DFT results

formula & symmetry & system & functional & remark & specific surface energy [J/m^2] \\
\hline
Nb$_4$CrN$_5$ & No. 87 & (001)-oriented surface, 6.5 Å thick layer & MACE-MPA-0 (machine-learned potential) & - & 1.0 \\
Ba$_3$LaO$_4$ & No. 139 & (100)-oriented surface, 5.4 Å thick layer & PBEsol & - & 0.3 \\
Ta3S4 & P63/m & (0001) surface, 5.0 Å film & PET-OMat-S (machine-learned potential) & - & 1.0 \\
Ru$_2$ZnAl$_3$ & No. 123 & (101)-oriented surface, 11.7 Å thick layer & PBEsol & - & 2.5 \\
In$_2$Ga$_2$S$_3$Se$_3$ & No. 5 & (100)-oriented surface, 4.8 Å thick layer & HSE06 & doubtful: it includes the strain energy of another functional's geometry & 0.2 \\
Fe$_4$Pt$_4$Ni & No. 139 & (100)-oriented surface, 8.1 Å thick layer & r2SCAN & - & 2.3 \\
V$_3$W$_3$Mo$_2$ & No. 71 & (100)-oriented surface, 4.6 Å thick layer & HSE06 & doubtful: it includes the strain energy of another functional's geometry & 3.8 \\
V2CGe & P63/mmc & (11-20) surface, 4.5 Å film & r2SCAN+D3(BJ)-ATM & - & 2.8 \\